We ran optPBE-vdW on Zr$_2$RuRh in Amm2 (remark: doubtful: the cell and its end members may not have kept one structure) and found that its formation energy referenced to the Cmcm phases of ZrRh and ZrRu is -19.51 meV/atom.